DFT results

## bare 2×2 adatom–rest-atom reconstructed (111) face of Si, Cl atom (in BCl2; bonded to B; one of 2 alike) of reacted BCl3 (split into BCl2 (on Si) and Cl (on Si)), adsorbed at a surface density of 0.65 × 10¹⁴ per cm²
r2SCAN+rVV10 results
remark: the real surface's full reconstruction is left out; other products may be lower
length of the Cl–B bond: 1.75 Å
height relative to the topmost heavy atom of the surface before adsorption: 1.9 Å